When orthorhombic WRe2 in #69 is calculated with DFT (r2SCAN) (remark: doubtful), the Fermi-surface average of v_F is 6.843 10⁵ m/s.
We ran DFT (LDA) on Pt2CuZn in Fm-3m and found that its Fermi-surface average of v_F is 10.09 10⁵ m/s.
When LiAu3 in Pm-3m is calculated with DFT (r2SCAN), the Fermi-surface average of v_F is 8.751 10⁵ m/s.
We ran DFT (PBEsol) on L12 AuCu3 in #221 (-1.6% (001) biaxial strain) (remark: doubtful) and found that its Fermi-surface average of v_F is 8.138 10⁵ m/s.
When rocksalt ZrO in #225 is calculated with DFT (LDA) (remark: doubtful), the Fermi-surface average of v_F is 6.998 10⁵ m/s.
When L12 Ni3Pt in Pm-3m is calculated with vdW-DF2 (remark: doubtful), the Fermi-surface average of v_F is 2.188 10⁵ m/s.
We ran MS2 on trigonal HgHfNSb in #156 and found that its Fermi-surface average of v_F is 2.515 10⁵ m/s.
We ran TPSS on hexagonal ordered Hf0.5Ti0.5N in #187 (fixed HfZrN2 cell) (remark: doubtful) and found that its Fermi-surface average of v_F is 3.593 10⁵ m/s.
We ran DFT (PBEsol) on tetragonal AlCd2 in #139 (fixed AlAu2 cell) (remark: doubtful) and found that its Fermi-surface average of v_F is 12.53 10⁵ m/s.
When trigonal InGaNAs in #156 is calculated with DFT (PBEsol) (remark: doubtful), the Fermi-surface average of v_F is 4.534 10⁵ m/s.
We ran SCAN on rocksalt NbN and found that its Fermi-surface average of v_F is 9.141 10⁵ m/s.
We ran r2SCAN+rVV10 on AgCd in Pm-3m (remark: doubtful) and found that its Fermi-surface average of v_F is 15.14 10⁵ m/s.
We ran DFT (PBE) on rhombohedral ordered Zr0.5Ti0.5Ge in #166 (ε = +1.6% along [0001], all other strain components zero) (remark: doubtful) and found that its Fermi-surface average of v_F is 3.690 10⁵ m/s.
When ZnSiBi2 in P4/mmm is calculated with DFT (r2SCAN) (remark: doubtful), the Fermi-surface average of v_F is 10.08 10⁵ m/s.
We ran DFT (PBE) on CuAl3 in Pm-3m (remark: doubtful) and found that its Fermi-surface average of v_F is 12.86 10⁵ m/s, its Poisson's ratio (Voigt–Reuss–Hill average) is 0.333 and its longitudinal wave velocity of the polycrystalline aggregate is 5.955 km s⁻¹.
When NiAg3 in P4/mmm is calculated with DFT (PBEsol), the Fermi-surface average of v_F is 5.326 10⁵ m/s.
We ran DFT (LDA) on Ga3Li in Pm-3m (-0.8% biaxial strain in the (111) plane) (remark: doubtful) and found that its Fermi-surface average of v_F is 12.63 10⁵ m/s.
We ran PW91 on hcp In in P63/mmc (started as hcp) (remark: doubtful) and found that its Fermi-surface average of v_F is 13.46 10⁵ m/s.
We ran DFT (PBE) on trigonal PdCuIn in #156 (fixed AuCuIn cell) (remark: doubtful) and found that its Fermi-surface average of v_F is 8.372 10⁵ m/s.
When trigonal SrSi2 in #164 is calculated with DFT (PBE) (remark: doubtful), the Fermi-surface average of v_F is 6.212 10⁵ m/s.
When trigonal CuGaO2 in #156 (pressure: 4 GPa) is calculated with r2SCAN+D4, the Fermi-surface average of v_F is 1.472 10⁵ m/s, the near-E_F spin polarization is -54.54 % and the maximum local spin moment is 0.149 Bohr magnetons.
When orthorhombic ThAu in #63 (+3% (001) biaxial strain) is calculated with LDA+SOC (remark: doubtful), the Fermi-surface average of v_F is 3.012 10⁵ m/s.
We ran DFT (PBE) on cubic LaIn3 in #221 (remark: doubtful) and found that its Fermi-surface average of v_F is 6.122 10⁵ m/s.
We ran DFT (PBEsol) on trigonal AgInS2 in #156 (remark: doubtful) and found that its Fermi-surface average of v_F is 2.339 10⁵ m/s.